a parallel bilayer of WSe2 in AbA BcB stacking, at -1% biaxial strain, sites lettered from the bottom, anions in capitals / HSE06-D3(BJ) on r2SCAN+rVV10 geometries (remark: not checked against measurements) / dipole potential step (upper vacuum relative to lower vacuum) -40.5 mV
SiO2 on Si0.75Ge0.25(001) strained to Si, Si dangling bond (backed by two Si and one Ge, a centre of the Pb family) near the interface, 0.9 Å into the Si0.75Ge0.25 from interface 1, total charge +1, reaction: Si-H + H on an anion → bare Si + H2 / HSE06 + transition-state theory with a kT/h prefactor (remark: one path at one site in one model; an end point may not be fully relaxed; this method missed its lab check) / log10(k_reverse [s⁻¹]) at 125 °C, incl. ZPE 10.9 / log10(k_reverse [s⁻¹]) at 400 °C, incl. ZPE 12.0
gaseous TaF4(NH2), name: amidotetrafluorotantalum / ωB97X-D3(BJ) / zero-point energy correction 0.949 eV / lowest vibrational frequency in the harmonic approximation 123 cm-1 / ω_max (harmonic) 3702 cm-1
an extra Ca atom in amorphous silicon oxycarbide with 9% C and no H, charge 0, mean over cells' lowest sites / DD-PBE0 on r2SCAN geometries (remark: not checked against measurements; the glass is a bond-switching model) / solution energy relative to a free Ca atom -3.14 eV
amorphous In-Ga-Zn oxide (In:Ga:Zn = 4:1:1), O atom (bonded to 2 In and 1 Ga; 3.14 Å from the defect) at interstitial H (charge +1; as a hydroxyl; nearest metals In at 2.4 Å, In at 2.8 Å, In at 2.8 Å, In at 2.9 Å and Ga at 3.0 Å) / HSE06 on r2SCAN geometries (remark: such values missed their lab check; a learned potential made the glass) / NQCC C_Q for ¹⁷O 5.49 MHz
gas-phase reaction SiMe3(NHiPr) → SiMe3(NH2) + propene / CCSD(T)//PBE0-D3(BJ) (remark: not checked against measurements) / reaction enthalpy at 298 K 64.4 kJ/mol
amorphous InGaZnO4 of low density (5.24 g/cm³), In atom (bonded to 5 O; to 4 O without the defect; 2.88 Å from the defect) at interstitial H (charge -1; as a hydroxyl; nearest metals Ga at 2.6 Å, In at 2.7 Å, In at 2.7 Å, In at 2.9 Å and Zn at 3.0 Å) / r2SCAN (remark: such values missed their lab check, which had only other elements; a learned potential made the glass; metals trap two of the electrons, and in HSE06 such forms are almost never as stable as charge +1; includes a lasting rearrangement of the glass; the sign means little, as η is near 1) / quadrupole coupling constant C_Q of ¹¹⁵In 243 MHz / EFG asymmetry parameter η 0.99
decomposition of chemisorbed or physisorbed CH2NC(CH3)NC to surface-bound CHNC(CH3)NC and H on Co/Si-terminated CoSi(100) / r2SCAN+rVV10//rev-vdW-DF2 (remark: the same calculation in rev-vdW-DF2 missed its lab check; the slab's lower magnetic state isn't used) / activation energy from the adsorbed reactant 0.82 eV
the second transition state in the aqueous cleavage of the Si-N bond of Si(OH)2-NH in the ring Si(OH)2NH(SiH2NH)2 (a cluster model of silicon nitride) by F⁻, 3 further explicit waters, etchant at 1 mol/L, associative path; at this point: H transfer / ωB97M-V/SMD//B3LYP-D4 / WBI(Si–N_leaving) 0.48 / net atomic charge of the silicon centre from intrinsic atomic orbitals 1.83 e / IAO charge on the leaving N -1.07 e
Ti-site-substituted CaTiO3 in the perovskite structure (1 Sn per 8 f.u.), stress-free, space group P1, pseudocubic axes a ≤ b ≤ c, single domain at 0 K and fixed strain / r2SCAN+rVV10 with PBEsol's Born charges and ε∞ (remark: this method missed its lab check; functionals disagree on how polar it is; the cell is polar, so this may be a frozen ferroelectric's response; r2SCAN+rVV10 overestimates undoped CaTiO3's permittivity) / Tr(ε_static)/3 195 / static dielectric constant along a 212 / ε_b(0) 205 / c-axis static κ 167
CaSi2 (R-3m), jump of one host Si atom into a neighboring Si vacancy, 2.43 Å jump with fractional vector -0.33, 0.33, -0.03, from the 6c Si site whose nearest neighbor is Si at 2.43 Å to an equivalent one / PBEsol + a wind-force scattering model (remark: the same calculation in r2SCAN missed its lab check; the scattering model may not suit this case; may be far off, as the crystal has few carriers) / wind effective valence times resistivity, K, with the current parallel to the atomic jump (negative sign for a wind force along the electron flow) -251 μΩ-cm
Cl substituting for Al at the Σ5 (310)[001] symmetric tilt grain boundary in CsCl-type RuAl, 1.18 solute atoms per nm² / LAK + Landauer transport (remark: the same calculation in r2SCAN missed its lab check on pure metals' clean boundaries) / additional specific resistance due to the solute 0.050 fΩ m² / ASR (area-specific resistance) 2.61 fΩ m² / mean reflection coefficient for electrons 77.3 % / Landauer G/A 0.2962 ×10¹⁵ S/m²
amorphous In-Ga-Zn oxide (In:Ga:Zn = 1:1:2), In atom (bonded to 6 O; to 5 O without the defect; 2.55 Å from the defect) at interstitial H (charge -1; as a hydroxyl; nearest metals Zn at 2.3 Å, Zn at 2.4 Å, In at 2.5 Å, Zn at 2.8 Å and Zn at 3.1 Å) / r2SCAN (remark: not checked against measurements; a learned potential made the glass; metals trap two of the electrons, and in HSE06 such forms are almost never as stable as charge +1; without the cell's charged background, about 0.2 eV higher per unit of positive charge; with the core hole its sign may differ) / initial-state contribution to the In 1s binding energy shift from the average over In atoms in the defect-free film -0.43 eV / defect-induced initial-state shift in the In 1s binding energy of the same atom -0.57 eV
individual carbon atom on a bare (0001)-oriented alpha-Al2O3 substrate / transition-state theory on PBEsol (remark: the same calculation in r2SCAN+rVV10 missed its lab check on barriers; the prefactor is assumed, and may be tenfold off) / hopping rate per path in the easiest direction at 25 °C 7.9e-07 s⁻¹ / hopping rate per path in the easiest direction at 100 °C 0.0062 s⁻¹ / hopping rate per path in the easiest direction at 250 °C 180 s⁻¹ / hopping rate per path in the easiest direction at 400 °C 60000 s⁻¹
monoclinic gallium(III) oxide, In_Ga-H_i pair, charge +1, at a 6-fold site of Ga, C1 symmetry, local vibrational mode: the 2nd highest of 3, a bend or wag of H across its bond to O / PBEsol at r2SCAN's lattice / harmonic wavenumber for a supercell of 80 lattice sites with single-k-point sampling 1247 cm-1
hydroxylated monoclinic ZrO2(-111) with 4.5×10¹⁴ cm⁻² bridging OH groups, reaction O-H* + SiH2(NEt2)2 → O-SiH2(NEt2)* + HNEt2 (first ligand exchange), 1.33 nm² cell / rev-vdW-DF2//r2SCAN+rVV10 (remark: r2SCAN+rVV10 missed its lab check on barriers; a higher saddle may lie on the way; the by-product is still bonded) / E_a,rev (from adsorbed products) 0.03 eV